First-principles data

Q: What does r2SCAN+D3(BJ) give for a two-dimensional crystal of Pt3Hf2S7Se3 (Cm, No. 8) (2 layers thick) (remark: doubtful)?
A: The CBM depth below vacuum is 4.81 eV.

Q: What does DFT-PBEsol give for Ga3ZnIr4Ca2 (P-4m2, No. 115)?
A: The density of states within about 0.4 eV of the Fermi energy is 0.394 states/eV per atom.

Task: estimate the DFT-HSE06 result for Sn4RhLa2(110) (Amm2, No. 38) (slab thickness = 8.1 Å).
Answer: density of states within about 0.2 eV of the Fermi energy 0.512 states/eV per atom

Q: What does DFT-HSE06 give for a tellurium atom occupying a boron lattice site in cubic BP (sublattice concentration 1/27) (remark: doubtful)?
A: The calculated largest E_g near the Fermi energy is 0.759 eV, the net magnetic moment of the simulation cell (spin only) is 0.250 μ_B and the highest spin magnetic moment among all atomic sites is 0.038 μ_B.
Experiment gives undoped BP (adamantine, F-43m) a band gap of 2.0 eV (300 K).